Computed values

When the reaction H2O2* → 2 OH* on Ir(111) precovered with 2.5 Me-amd per nm² (1.61 nm² cell, Me-amd: N,N'-dimethylacetamidinate) is calculated with r2SCAN+rVV10//rev-vdW-DF2 (remark: the same calculation in rev-vdW-DF2 missed its lab check on clean surfaces' barriers; it binds differently on the clean surface; the clean surface's cell may differ in width), the energy of the transition state less that on the clean surface, both relative to the gas is -0.07 eV.
When orthorhombic Si2Ti (space group Cmcm) (C49 structure, axes a < c < b, in shear on (001) along [100], other stresses relaxed) is calculated with DFT-r2SCAN, the volume change (at 1.4% shear strain) is 0.0 %, the volume change (at 3.5% shear strain) is 0.2 %, the volume change (at 7% shear strain) is 0.7 %, the volume change (at 10.5% shear strain) is 1.5 % and the volume change (at 14% shear strain) is 2.7 %.
When the Si–Mg complex (Si_Al–Mg_Al) in θ-Al2O3 (space group C2/m) (charge -1, spin 1/2, on the Al site with 4 O at a mean 1.77 Å and the Al site with 6 O at a mean 1.93 Å, about C1 symmetry, nucleus: Al with 6 O at 1.82 to 2.05 Å, 3.31 Å from the atom with the most spin) is calculated with PBEsol on HSE06 geometries (remark: this charge is never the stable one), the quadrupole coupling eQVzz/h of ²⁷Al is 2.28 MHz and the net spin on the atom (in its Voronoi cell) is 0.018 electrons.
We ran DFT-HSE06 on an interstitial H atom (H_i) in cubic O3Sc2 (space group Ia-3) (net spin 0 μB at charge +1 and 1 μB at charge 0) (remark: one charge is never the lowest (negative U); such values missed their lab check) and found that its relaxation energy (charge +1, from the geometry of charge 0) is 5.08 eV.
We ran DFT-r2SCAN on an O atom (bonded to 3 Ga; 3.58 Å from the defect) at interstitial H (charge -1; as a hydroxyl; nearest metals Ga at 2.5 Å, Zn at 2.7 Å, In at 2.7 Å, Ga at 3.0 Å and In at 3.0 Å) in amorphous In-Ga-Zn-O (In:Ga:Zn = 1:4:1) (remark: not checked against measurements; a learned potential made the glass; it may ionize in a larger cell; metals trap two of the electrons, and in HSE06 such forms are almost never as stable as charge +1; includes a lasting rearrangement of the glass; without the cell's charged background, about 0.2 eV higher per unit of positive charge; with the core hole its sign may differ) and found that its initial-state O 1s binding-energy shift (relative to its element's mean in the defect-free film) is 0.69 eV and its initial-state O 1s binding-energy shift (relative to the same atom without the defect) is 0.11 eV.
We ran DFT (LDA) on Sc,H-codoped polar orthorhombic Hf0.5Zr0.5O2 (Pca2₁) with Sc on 6.25% of cation sites and H on 3.12% of anion sites (stress-free, one quasi-random Hf15Zr15Sc2O62H2 cell) (remark: not checked against measurements) and found that its lattice constant a is 5.186 Å, its lattice constant b is 4.993 Å and its lattice constant c is 5.017 Å.
When (111)-oriented polar orthorhombic Hf0.5Zr0.5O2 (space group Pca2_1) between short-circuited (0001)-oriented ruthenium electrodes (6 cation planes thick, ordered alloy, hcp Ru strained to fit the film, abrupt single-domain model, polarization counted from cubic fluorite, with Mo in place of the metal of the electrode's first plane at its top interface, polarized away from the top interface) is calculated with TASK on r2SCAN+rVV10 geometries (remark: not checked against measurements), the shift of the top interface's electron barrier from the unmodified interface's is -0.74 eV.
When an ordered monolayer of the sulfonic acid C4H10O3S (R-SO3H → RSO3* + ½ H2, R = butyl) on clean Cu(100) (3.94 molecules per nm², 1 per cell) is calculated with rev-vdW-DF2, the number of gauche bonds in the tails is 0 per cell, the mean number of bonds to the surface is 4 per molecule and the mean bond length from the molecule's O to the surface's Cu is 2.20 Å.
When an O vacancy holding one H (charge 0; as H on metal; the missing O was bonded to 2 Ga and 1 Zn; nearest metals Zn at 1.6 Å, Ga at 1.9 Å, Ga at 2.7 Å, Zn at 2.8 Å and Zn at 3.6 Å) in InGaZnO4 in a low-density amorphous state at 5.24 g/cm³ is calculated with DFT-r2SCAN (remark: not checked against measurements; a learned potential made the glass; this form is never the stable one in HSE06), the standard deviation of the whole ESR pattern from In, Ga and H hyperfine splittings is 104.2 mT, the standard deviation of the whole ESR pattern from In, Ga and H hyperfine splittings (without the nucleus that adds most) is 6.3 mT and the participation ratio of the spin (as a share of a cell of about 170 atoms) is 0.031.
We ran r2SCAN+rVV10 on the reaction Si-CH3 + HBr → Si-Br + CH4 of one molecule with one Si-CH3 bond in organosilicate glass (SiCOH) with one methyl group to each Si (modelled as Si22C22O33H66) (at one 1.85 Å bond picked for a low product, with the attacked Si bonded to 2 O and 2 C, and the leaving C to 3 H and 1 Si at angles of 111°, 111° and 112° to the bond, at the transition state) (remark: the glass is a bond-switching model) and found that its Bader charge of the attacked Si is 3.01 e, its Bader charge of the leaving C is -0.34 e, its Bader charge of the molecule's Br is -0.72 e and its Bader charge of the transferred H is 0.03 e.
We ran r2SCAN+rVV10 on a C atom (bonded to H, N and C; one of 2 alike) of intact adsorbed pyridine on aminated monoclinic HfO2(001), with 3.8 bridging NH2 and 3.8 bridging OH per nm² (coverage 0.95 per nm²) (remark: the surface is metastable, as it has a lower form) and found that its bond length C-H is 1.08 Å, its bond length C-N is 1.34 Å, its bond length C-C is 1.39 Å and its height above the adsorbate-free surface's top heavy atom is 1.9 Å.
When H3PO4-mediated hydrolytic rupture of the Si-H bond in Si(OSiH3)(SiH3)2-H (aq), a cluster model of the native oxide on Si (3 further explicit waters, etchant at 1 mol/L, associative path) is calculated with ωB97M-V/SMD//B3LYP-D4 (remark: this method missed its lab check), the Gibbs energy of the reactant complex relative to the separated reactants (25 °C) is 25.8 kJ/mol, the Gibbs energy of the first transition state relative to the separated reactants (Si-O forms, 25 °C) is 88.5 kJ/mol, the Gibbs energy of the first intermediate relative to the separated reactants (adduct, 25 °C) is 80.5 kJ/mol, the Gibbs energy of the second intermediate relative to the separated reactants (adduct, 25 °C) is 94.0 kJ/mol, the Gibbs energy of the third transition state relative to the separated reactants (Si-H breaks and 2 H transfers, 25 °C) is 104.2 kJ/mol and the Gibbs energy of the product complex relative to the separated reactants (25 °C) is -42.7 kJ/mol.
When an O atom (bonded to 1 H at 0.96 Å and 2 Al at 1.82 to 1.98 Å; bonded to the added H; 3.2 Å into the amorphous Al2O3 from the interface at the Si face (0001) of 4H-SiC) at interstitial H (charge +1; 4.0 Å into the amorphous Al2O3 from the interface at the Si face (0001) of 4H-SiC) in a stack of 4H-SiC(0001) with an overlayer of Al2O3 is calculated with DFT-HSE06 (remark: one small model of the interface), the intrinsic-atomic-orbital (IAO) charge of O (ground state) is -0.74 e.
When gaseous Co(C2Me2)(CO)2(NO)⁻ (doublet, anion of: (2-butyne)dicarbonyl(nitrosyl)cobalt) is calculated with ωB97X-D3(BJ), the Hirshfeld charge on the Co atom is -0.01 e, the Hirshfeld charge on the 2-butyne ligand is -0.25 e, the Hirshfeld charge on each carbonyl ligand is -0.12 e, the Hirshfeld charge on the nitrosyl ligand is -0.50 e, the Hirshfeld spin population on the Co atom is -0.79 and the Hirshfeld spin population on the 2-butyne ligand is 0.01.
We ran DFT-PBEsol on the band of the Hf-N stretch of N bonded to two C and Hf (mixed with the rock of CH3 bonded to N; symmetric N-C stretch of CH3 bonded to N; the higher in wavenumber of 2 such; one mode per cell) at the reacting site before the step O-H* + O-Hf(C5H5)(NMe2)2* → (O)2Hf(C5H5)(NMe2)* + HNMe2 (earlier: HfCp(NMe2)3 binds at O-H and loses NMe2 as HNMe2) on amorphous SiO2 with a surface OH density of 4.1 nm⁻² (1.5 nm² cell) (remark: not checked against measurements; one small patch, and a learned potential made the glass; rough, from few k-points) and found that its infrared intensity (per cell, summed over both in-plane directions) is 21 km/mol.
When the F_O defect in a-Ga-Zn-O (Ga/Zn = 1/1) (at an O site originally bonded to Ga at 1.85 Å, Ga at 1.89 Å, Zn at 1.97 Å, Fermi level at the conduction band minimum, against ½F2 and ½O2) is calculated with DFT-HSE06 (remark: a learned potential made the glass; not checked against measurements; one site in one model; includes a lasting rearrangement of the glass), the formation energy (charge -1) is 0.12 eV.